tetragonal CuCd2GaS4 (space group I-42m, tetragonal) by Boltzmann equation in r2SCAN => off-diagonal share of the lattice thermal conductivity at 300 K from r2SCAN Boltzmann transport 2.09 %, κL,max/κL,min at 300 K (r2SCAN, BTE) 1.17, κ_lat along the lowest-conductivity axis (T = 300 K, BTE, r²SCAN) 4.78 W/m·K, average frequency-normalised phonon linewidth at 300 K (Boltzmann transport, r2SCAN) 2.51 %, orientation-averaged phonon thermal conductivity at 300 K from r²SCAN Boltzmann transport calculations 5.32 W/m·K, mean phonon thermal conductivity κph at 300 K and 20 nm grain size calculated with the r2SCAN functional 1.33 W/m·K
wurtzite magnesium selenide (space group P6_3mc, hexagonal) by Boltzmann equation in r2SCAN => off-diagonal share of the lattice thermal conductivity at 300 K from r2SCAN Boltzmann transport 0.15 %, κL,max/κL,min at 300 K (r2SCAN, BTE) 1.17, κ_lat along the lowest-conductivity axis (T = 300 K, BTE, r²SCAN) 23.56 W/m·K, average frequency-normalised phonon linewidth at 300 K (Boltzmann transport, r2SCAN) 0.74 %, orientation-averaged phonon thermal conductivity at 300 K from r²SCAN Boltzmann transport calculations 24.91 W/m·K